DFT results

MgAl2HfN4 [R-3m]
functional: DFT-r2SCAN
volume: 11 Å³/atom

Al3SbBr6 [P63]
functional: r²SCAN+rVV10
volume: 33 Å³/atom